Computed values

At the r2SCAN with HSE06 band edges level, a sulfur self-interstitial in orthorhombic Hg2ZnS3 in Cmc21, orthorhombic shows an unpaired electron count at charge +2 of 0.00, an unpaired electron count at charge +1 of 1 and an unpaired electron count at charge 0 of 0.00.
According to HSE06, a random solid solution of Zr0.629Hf0.371S2 in P-3m1, trigonal has an energy of the lowest conduction band at M above the valence-band top of 1.87 eV and an energy gap Eg from the VBM to the CB valley at k ≈ (0, 0.29, 0.26) of 2.06 eV.
According to r2SCAN, the (100) facet of FeB-type YbCu (outermost layer Cu, subsurface Yb) has a tensile surface stress τ averaged over in-plane directions of 0.4 N/m.
According to r2SCAN+rVV10, rhombohedral BaGa in R-3m, rhombohedral has a relaxation strain of the exfoliated layer of 0.3 %, an interlayer spacing in the crystal of 9.11 Å and a nearest atom-pair distance across the interlayer gap of 5.05 Å.